{"formula": "W", "sg": "Im-3m", "case": "ordered alloy with Al on 1 of 16 W sites, neutral W15Al cell of symmetry Pm-3m, in tension along [100], other stresses relaxed", "xc": "r2SCAN", "true stress at 15% tensile strain [GPa]": 27.6, "true stress at 17.5% tensile strain [GPa]": 26.7}
{"formula": "amorphous Ga-Zn oxide (Ga:Zn = 1:2)", "case": "O atom (bonded to 1 Ga and 3 Zn; 3.86 Å from the defect) at an O vacancy (charge 0; the missing O was bonded to 1 Ga and 3 Zn; nearest metals Zn at 1.4 Å, Zn at 1.8 Å, Zn at 1.8 Å, Ga at 3.2 Å and Zn at 3.2 Å)", "xc": "r2SCAN", "remark": "not checked against measurements; a learned potential made the glass; includes a lasting rearrangement of the glass; with the core hole its sign may differ", "initial-state O 1s binding energy relative to the average for oxygen in the defect-free film [eV]": 0.02, "O 1s binding energy shift without final-state effects, relative to the same atom in the absence of the defect [eV]": 0.38}
{"formula": "a-Ta2O5", "case": "reaction Ta-O + HCl → Ta-Cl + H-O of one molecule with one Ta-O bond, product structure from scission of a representative 1.93 Å bond in a 135° Ta–O–Ta bridge, target Ta originally bound to 5 O, departing O to 2 Ta", "xc": "r²SCAN+rVV10", "remark": "a learned potential made the glass; other bonds change too; the molecule falls apart with no barrier; the attacked bond doesn't fully break", "leaving-group distance d(Ta–O_lg) at the attacked Ta [Å]": 2.06, "r(Ta_attacked–Cl_molecule) [Å]": 2.57, "distance d(Cl–H) between the molecule's Cl and the H being transferred [Å]": 3.49, "leaving O–transferred H separation [Å]": 0.99}
{"formula": "a single P adatom on Cu(110)", "xc": "transition-state theory on PBEsol with r²SCAN+rVV10's prefactor", "remark": "the same calculation in r2SCAN+rVV10 missed its lab check on barriers", "k_hop,2 per path, second-easiest direction (T = 25 °C) [s⁻¹]": 8.2e-17, "k_hop,2 per path, second-easiest direction (T = 100 °C) [s⁻¹]": 4.8e-11, "k_hop,2 per path, second-easiest direction (T = 250 °C) [s⁻¹]": 0.00018, "k_hop,2 per path, second-easiest direction (T = 400 °C) [s⁻¹]": 0.78}
{"formula": "chd adsorbed on Mo(110) precovered with 8.0 Cl per nm²", "case": "1.12 nm² cell, chd: 1,3-cyclohexadiene", "xc": "rev-vdW-DF2", "remark": "this method missed its lab check on clean surfaces; it binds differently on the clean surface", "ΔΔE_ads vs. clean surface (positive = weaker binding) [eV]": 2.28}
{"formula": "a single Ir adatom on monolayer MoS2 under 3% of biaxial tension", "xc": "HSE06+D3(BJ)//r²SCAN+rVV10", "remark": "the same calculation in r2SCAN+rVV10 missed its lab check on metal adatoms", "adatom binding energy relative to the free atom (negative = bound) [eV]": -3.327}
{"formula": "migration of the O atom from a deeper site toward the Si-terminated (021) surface of ZrSi2", "case": "with c < a < b, 9.8 oxygen atoms per square nanometre adsorbed (6 per cell), the most weakly bound one diffusing from its most stable site between 2.58 and 5.16 Å deep to its most stable site up to 2.58 Å deep, the others staying on the surface", "xc": "BEEF-vdW + harmonic transition-state theory on rescaled rev-vdW-DF2 geometries and vibrations", "remark": "not checked against measurements", "decimal logarithm of the rate constant k in reciprocal seconds at 200 °C": 1.9, "decimal logarithm of the rate constant k in reciprocal seconds at 300 °C": 3.8, "decimal logarithm of the rate constant k in reciprocal seconds at 400 °C": 5.2}
{"formula": "diffusion of the interstitial B along the Σ5 (210)[001] symmetric tilt grain boundary in fluorite NiSi2", "xc": "PBEsol", "remark": "not checked against measurements; some host atoms leave their sites in the lowest form", "defect segregation energy with respect to bulk NiSi2 (negative = bound) [eV]": -3.30}